B2 CoGa (Pm-3m)
functional: vdW-DF-C09
remark: doubtful: it includes the strain energy of another functional's geometry
heat of formation: -0.28 eV/atom
measured: formation enthalpy = -71 kJ/mol (B2)

PtNi4Si5 (P4/mmm)
functional: GGA-PBE
heat of formation: -0.22 eV/atom

ordered InSe0.5S0.5 (Pmn21)
functional: DFT-LDA
heat of formation: -0.55 eV/atom

LuAl2GaO6 (R3)
functional: GGA-PBEsol
heat of formation: -2.88 eV/atom